DFT results

formula  system  theory  remark  Zn 2p core-level binding energy shift relative to the Zn average in the defect-free film [eV]
amorphous InGaZnO4  Zn atom (neighbours O at 1.88, 1.88 and 1.89 Å; nearest metal Zn at 3.07 Å; 2.21 Å from the defect) at an O vacancy (charge +2; the missing O was bonded to 2 In and 2 Zn; nearest metals Zn at 2.2 Å, In at 2.3 Å, In at 2.4 Å, Zn at 2.5 Å and Zn at 3.4 Å)  r²SCAN ΔSCF  not checked against measurements; a learned potential made the glass; without the cell's charged background, about 0.2 eV higher per unit of positive charge  0.49